Calculated properties

Ni$_6$Pt$_2$LaCaB$_2$ [#191] was studied in PBEsol, where its electronic density of states near the Fermi level (within about 0.4 eV) equals 0.453 states/eV per atom.